| compound | case | theory | remark | result |
|---|---|---|---|---|
| gaseous Cu(nacnac)(CNMe)⁻ | doublet, anion of: (N,N'-dimethyl-2,4-pentanediiminato)(methyl isocyanide)copper | ωB97X-D3(BJ) | the ion is at best metastable | Cu(center)–N(ligand) distance 2.019 angstrom; Cu(center)–C(ligand) distance 1.862 angstrom; smallest C–Cu–N bond angle 132 degrees; widest angle at copper between Cu–C and Cu–N bonds 133 degrees; N–Cu–N valence angle 95 degrees |
| gas-phase ligand exchange Cu(iPr-amd) + SiCl4 → CuCl + SiCl3N(C(CH3)(NCH(CH3)2))(CH(CH3)2) | iPr-amd: N,N'-diisopropylacetamidinate | ωB97X-D3(BJ) | - | bond length r(Cu–N) (reactant 1, reacting bond) 2.02 angstrom; Mayer bond order (MBO) of the reactive Cu–N bond in the first reactant 0.97; Cu Hirshfeld charge (first reactant) 0.36 e; Si–Cl interatomic distance for the bond undergoing reaction in the second reactant 2.02 angstrom; Mayer bond order of the reacting Si-Cl bond in the second reactant 1.25; q_Hirshfeld(Si) in reactant 2 0.34 e |